Computed values

Crystal & Case & Method & Remark & Lowest-formation-energy charge state with the Fermi level at the valence band edge of amorphous InGaZn$_{4}$O$_{7}$ [e] & Defect charge state with the Fermi level at the conduction band edge of amorphous InGaZn$_{4}$O$_{7}$ [e] \\
\hline
V_O defect in the interface region of a-Al$_{2}$O$_{3}$ on a-InGaZn$_{4}$O$_{7}$ & 0.2 Å into the amorphous Al2O3 from interface 1, at a site bonded to 1 Al + 1 Ga + 2 Zn & HISS & one site in one model; shallow levels aren't counted; a nearby site is lower; a lower state of another sort isn't counted; a lower structure may be missing & 2 & 0.00 \\
an O vacancy with added S near the interface of amorphous HfO2 on amorphous InGaZn4O7 & 0.2 Å into the amorphous HfO2 from interface 1 & HISS & one site in one model; shallow levels aren't counted; includes a wider rearrangement of the stack & 4 & 0.00 \\